Crystal	Symmetry	Case	Theory	Remark	Result
Rb2AgNbS4 (rubidium silver niobium sulfide)	#70	barium substituting for rubidium	r²SCAN+rVV10 with HSE06 band edges	further charges may be stable	(+1/0) charge transition level above the VBM 2.29 eV; (+1/0) charge transition level below the CBM 0.84 eV
LiCl·H2O	Cmcm	Cl vacancy	HSE06 hybrid DFT	-	(+1/-1) charge transition level above the VBM 4.53 eV; (+1/-1) charge transition level below the CBM 2.41 eV
orthorhombic Ca3AsN	-	selenium substituting for arsenic	HSE06 hybrid DFT	further charges may be stable	(+1/0) charge transition level above the VBM 1.70 eV; (+1/0) charge transition level below the CBM 0.00 eV
Cd2ZnSe2S	Cmc21	S vacancy	DD-RSH-CAM	further charges may be stable	(+2/0) charge transition level above the VBM 1.33 eV; (+2/0) charge transition level below the CBM 1.25 eV